Relaxed structures from a DFT study of an SnS-type monolayer of GeS; at -1% biaxial strain

They can include metastable forms, forms that only their symmetry keeps from distorting, and reference structures, such as a clean host or a free molecule. Many lattices were held, and may come from another functional.

A free-standing sheet (2 Ge and 2 S atoms), relaxed in r2SCAN+rVV10:
4
Lattice="4.55 0 0 0 3.4995 0 0 0 17" pbc="T T F"
S 1.259 0 7.017
Ge 2.645 1.75 7.927
Ge 0.044 0 9.073
S 1.43 1.75 9.983

A free-standing sheet (2 Ge and 2 S atoms), relaxed in r2SCAN:
4
Lattice="4.6432 0 0 0 3.4999 0 0 0 17" pbc="T T F"
S 1.287 0 7.021
Ge 2.68 1.75 7.925
Ge 0.063 0 9.075
S 1.456 1.75 9.979

A free-standing sheet (2 Ge and 2 S atoms), relaxed in PBEsol:
4
Lattice="3.9911 0 0 0 3.6988 0 0 0 17" pbc="T T F"
S 1.086 0 6.982
Ge 2.38 1.849 7.884
Ge 3.97 0 9.116
S 1.272 1.849 10.018

A free-standing sheet (2 Ge and 2 S atoms), relaxed in LDA:
4
Lattice="3.9249 0 0 0 3.6778 0 0 0 17" pbc="T T F"
S 1.056 0 6.992
Ge 2.351 1.839 7.869
Ge 3.893 0 9.131
S 1.263 1.839 10.008
